Si-O• near SiO2/Si(001) (model 3), 5.3 Å into the amorphous SiO2 from interface 1, total charge 0, reaction: O-H + H′2 → O-H′ + HH′ by r2SCAN+rVV10 (remark: one path at one site in one model; the same calculation in HSE06 missed its lab check) => energy of the initial state with respect to a lone neutral passivated site and a free H2 molecule 0.04 eV, TS energy vs. isolated neutral passivated site + H2(g) 2.78 eV
near-interface N dangling bond back-bonded to two Ga and one Al for Si3N4 on polar Al0.25Ga0.75N faces, 0.9 Å into the Al0.25Ga0.75N from interface 2, the N face, (000-1), of Al0.25Ga0.75N against Si3N4, total charge 0, reaction: N-H + H′2 → N-H′ + HH′ by HISS (remark: one path at one site in one model; not checked against measurements) => energy of the initial state with respect to a lone neutral passivated site and a free H2 molecule 0.15 eV, TS energy vs. isolated neutral passivated site + H2(g) 2.40 eV, FS energy vs. lone neutral passivated center and H2(g) 0.15 eV
threefold-coordinated O with a dangling bond (bonded to three Hf) near the a-HfO2/monolayer-WS2 interface, 1.8 Å into the amorphous HfO2 from interface 1, total charge 0, reaction: O-H + H′2 → O-H′ + HH′ by HISS (remark: one path at one site in one model; an end point may not be fully relaxed; the path dips below its start; not checked against measurements) => energy of the initial state with respect to a lone neutral passivated site and a free H2 molecule 0.13 eV
an N dangling bond (backed by three Si) near the interface of Si3N4 on Si(111), 5.2 Å into the amorphous Si3N4 from interface 1, total charge 0, reaction: N-H + H′2 → N-H′ + HH′ by r2SCAN+rVV10 (remark: one path at one site in one model; not checked against measurements) => energy of the initial state with respect to a lone neutral passivated site and a free H2 molecule 0.51 eV, TS energy vs. isolated neutral passivated site + H2(g) 2.02 eV, FS energy vs. lone neutral passivated center and H2(g) 0.51 eV
Ge dangling bond bonded to two Si atoms and one Ge atom near the interface between SiO2 and fully relaxed Si0.25Ge0.75(001), 0.9 Å into the Si0.25Ge0.75 from interface 1, total charge 0, reaction: Ge-H + H′2 → Ge-H′ + HH′ by HISS (remark: one path at one site in one model; the same calculation in HSE06 missed its lab check) => energy of the initial state with respect to a lone neutral passivated site and a free H2 molecule 0.03 eV, TS energy vs. isolated neutral passivated site + H2(g) 3.26 eV
near-interface O dangling bond back-bonded to two Hf for amorphous HfO2 on monolayer MoS2, 1.5 Å into the amorphous HfO2 from interface 2, total charge 0, reaction: O-H + H′2 → O-H′ + HH′ by RPBE (remark: one path at one site in one model; may include a change elsewhere in the stack; not checked against measurements) => energy of the initial state with respect to a lone neutral passivated site and a free H2 molecule 0.58 eV, TS energy vs. isolated neutral passivated site + H2(g) 2.42 eV, FS energy vs. lone neutral passivated center and H2(g) 0.90 eV